Computed values

interface of InxAl1−xAs (x = 0.5) with InxGa1−xSb (x = 0.1875), (110) orientation, at the in-plane lattice constant of In0.75Al0.25As
functional: HSE06+SOC
ΔEc (In0.1875Ga0.8125Sb relative to In0.5Al0.5As): 0.302 eV
ΔEv (In0.5Al0.5As relative to In0.1875Ga0.8125Sb): -1.08 eV
calculated band gap of In0.5Al0.5As: 1.16 eV
calculated band gap of In0.1875Ga0.8125Sb: 0.382 eV

interface of KTaO3 with CaSnO3, (001) orientation, at the in-plane lattice constant of GdScO3
functional: a dielectric-dependent hybrid+SOC
remark: this method failed a lab check: barrier for electrons
ΔEc (CaSnO3 relative to KTaO3): 0.567 eV

interface of In0.8125Ga0.1875As0.6875P0.3125 with InxAl1−xAs (x = 0.25), (001) orientation, at the in-plane lattice constant of InP
functional: HSE06+SOC
ΔEc (In0.25Al0.75As relative to In0.8125Ga0.1875As0.6875P0.3125): 0.780 eV
ΔEv (In0.8125Ga0.1875As0.6875P0.3125 relative to In0.25Al0.75As): 0.245 eV
calculated band gap of In0.8125Ga0.1875As0.6875P0.3125: 0.728 eV
calculated band gap of In0.25Al0.75As: 1.75 eV

GaAs/AlAs on In0.3Ga0.7As(001)
functional: HSE06+SOC
ΔEc (AlAs relative to GaAs): 0.246 eV
ΔEv (GaAs relative to AlAs): 0.596 eV
calculated band gap of GaAs: 0.964 eV
calculated band gap of AlAs: 1.81 eV
experiment: the interface of GaAs with AlAs: conduction band offset 0.29 eV (AlAs's edge is the higher, 300 K), valence band offset 0.5 eV (GaAs's edge is the higher)

interface of Al0.0625Ga0.9375As0.5625Sb0.4375 with In0.5Al0.1875Ga0.3125As, (001) orientation, at the in-plane lattice constant of In0.375Al0.625As
functional: HSE06+SOC
ΔEc (In0.5Al0.1875Ga0.3125As relative to Al0.0625Ga0.9375As0.5625Sb0.4375): -0.301 eV
ΔEv (Al0.0625Ga0.9375As0.5625Sb0.4375 relative to In0.5Al0.1875Ga0.3125As): 0.434 eV
calculated band gap of Al0.0625Ga0.9375As0.5625Sb0.4375: 0.845 eV
calculated band gap of In0.5Al0.1875Ga0.3125As: 0.977 eV

interface of AlxGa1−xAs (x = 0.125) with GaAs1−xSbx (x = 0.4375), (001) orientation, at the in-plane lattice constant of GaAs
functional: HSE06+SOC
ΔEc (GaAs0.5625Sb0.4375 relative to Al0.125Ga0.875As): 0.0868 eV
ΔEv (Al0.125Ga0.875As relative to GaAs0.5625Sb0.4375): -0.660 eV
calculated band gap of Al0.125Ga0.875As: 1.44 eV
calculated band gap of GaAs0.5625Sb0.4375: 0.866 eV

In0.9375Ga0.0625As/In0.6875Al0.3125As0.75P0.25 on GaSb(001)
functional: HSE06+SOC
ΔEc (In0.6875Al0.3125As0.75P0.25 relative to In0.9375Ga0.0625As): 0.505 eV
ΔEv (In0.9375Ga0.0625As relative to In0.6875Al0.3125As0.75P0.25): 0.100 eV
calculated band gap of In0.9375Ga0.0625As: 0.241 eV
calculated band gap of In0.6875Al0.3125As0.75P0.25: 0.846 eV

interface of AlxGa1−xN (x = 0.625) with AlxGa1−xN (x = 0.75), (0001) orientation, at the in-plane lattice constant of GaN
functional: HSE06+SOC
ΔEc (Al0.75Ga0.25N relative to Al0.625Ga0.375N): 0.173 eV
calculated band gap of Al0.625Ga0.375N: 4.31 eV
calculated band gap of Al0.75Ga0.25N: 4.54 eV

interface of InP with InxGa1−xP (x = 0.75), (001) orientation, at the in-plane lattice constant of InP
functional: HSE06+SOC
ΔEc (In0.75Ga0.25P relative to InP): 0.0430 eV
ΔEv (InP relative to In0.75Ga0.25P): -0.0897 eV
calculated band gap of InP: 1.38 eV
calculated band gap of In0.75Ga0.25P: 1.34 eV

interface of InAs1−xPx (x = 0.6875) with In0.375Al0.625As0.8125P0.1875, (001) orientation, at the in-plane lattice constant of InP
functional: HSE06+SOC
ΔEc (In0.375Al0.625As0.8125P0.1875 relative to InAs0.3125P0.6875): 0.614 eV
ΔEv (InAs0.3125P0.6875 relative to In0.375Al0.625As0.8125P0.1875): 0.0895 eV
calculated band gap of InAs0.3125P0.6875: 1.02 eV
calculated band gap of In0.375Al0.625As0.8125P0.1875: 1.72 eV

interface of Hg0.3125Zn0.375Cd0.3125S0.375Se0.5Te0.125 with ZnxCd1−xSe (x = 0.5), (001) orientation, at the in-plane lattice constant of InP
functional: HSE06+SOC
ΔEc (Zn0.5Cd0.5Se relative to Hg0.3125Zn0.375Cd0.3125S0.375Se0.5Te0.125): 0.455 eV
ΔEv (Hg0.3125Zn0.375Cd0.3125S0.375Se0.5Te0.125 relative to Zn0.5Cd0.5Se): 0.262 eV
calculated band gap of Hg0.3125Zn0.375Cd0.3125S0.375Se0.5Te0.125: 1.03 eV
calculated band gap of Zn0.5Cd0.5Se: 1.75 eV

interface of GaSb with AlAs1−xSbx (x = 0.6875), (001) orientation, at the in-plane lattice constant of GaSb
functional: HSE06+SOC
ΔEc (AlAs0.3125Sb0.6875 relative to GaSb): 0.248 eV
ΔEv (GaSb relative to AlAs0.3125Sb0.6875): 0.531 eV
calculated band gap of GaSb: 0.589 eV
calculated band gap of AlAs0.3125Sb0.6875: 1.37 eV

interface of Si1−xGex (x = 0.1875) with Si1−xSnx (x = 0.125), (001) orientation, at the in-plane lattice constant of Si
functional: HSE06+SOC
ΔEc (Si0.875Sn0.125 relative to Si0.8125Ge0.1875): -0.0855 eV
ΔEv (Si0.8125Ge0.1875 relative to Si0.875Sn0.125): -0.295 eV
calculated band gap of Si0.8125Ge0.1875: 0.980 eV
calculated band gap of Si0.875Sn0.125: 0.600 eV

interface of InxAl1−xAs (x = 0.875) with In0.3125Al0.3125Ga0.375Sb, (001) orientation, at the in-plane lattice constant of In0.875Al0.125As
functional: HSE06+SOC
ΔEc (In0.3125Al0.3125Ga0.375Sb relative to In0.875Al0.125As): 1.00 eV
ΔEv (In0.875Al0.125As relative to In0.3125Al0.3125Ga0.375Sb): -0.736 eV
calculated band gap of In0.875Al0.125As: 0.567 eV
calculated band gap of In0.3125Al0.3125Ga0.375Sb: 0.835 eV

interface of Si1−xGex (x = 0.75) with Si1−xSnx (x = 0.125), (001) orientation, at the in-plane lattice constant of Si
functional: HSE06+SOC
ΔEc (Si0.875Sn0.125 relative to Si0.25Ge0.75): -0.301 eV
ΔEv (Si0.25Ge0.75 relative to Si0.875Sn0.125): 0.292 eV
calculated band gap of Si0.25Ge0.75: 0.608 eV
calculated band gap of Si0.875Sn0.125: 0.600 eV

interface of Si1−xGex (x = 0.8125) with Si1−xSnx (x = 0.125), (001) orientation, at the in-plane lattice constant of Si0.875Sn0.125
functional: HSE06+SOC
ΔEc (Si0.875Sn0.125 relative to Si0.1875Ge0.8125): -0.406 eV
ΔEv (Si0.1875Ge0.8125 relative to Si0.875Sn0.125): 0.361 eV
calculated band gap of Si0.1875Ge0.8125: 0.874 eV
calculated band gap of Si0.875Sn0.125: 0.829 eV